DFT results

## ZB gallium monoarsenide, defect pair of an As-on-Ga antisite defect and a vacancy on the Ga sublattice, charge 0, spin 1/2, about C1 symmetry, nucleus: As with 4 Ga at 2.45 to 2.47 Å, 4.05 Å from the atom with the most spin
r2SCAN on HSE06 geometries results
remark: probably depends on the cell's size; the isotropic part lacks core polarization; in a test radical the isotropic part was over 25% off the all-electron value
isotropic ⁷⁵As hyperfine coupling a: 22.8 MHz
axial ⁷⁵As hyperfine coupling b (A∥ = a + 2b): 16.0 MHz